{"compound": "ZnAl3", "space_group": "Cmmm", "method": "DFT-r2SCAN", "unscreened Drude plasma energy [eV]": 10.55, "smallest principal Drude plasma energy ħω_p [eV]": 10.47, "lowest plasmon energy [eV]": 15.61, "localized surface plasmon resonance quality factor −ε1/ε2 at 633 nm": 1.1, "solar absorptance of an opaque sample [%]": 11, "light transmittance τv of a 10 nm layer [%]": 7}
{"compound": "triclinic CuEuO8W2", "space_group": "P-1, No. 2", "method": "r²SCAN+U", "Eu spin moment magnitude (with SOC) [μ_B]": 6.18, "Cu spin moment magnitude (with SOC) [μ_B]": 0.25, "total spin moment M_spin with spin–orbit coupling (SOC) [μB per formula unit]": 5.98}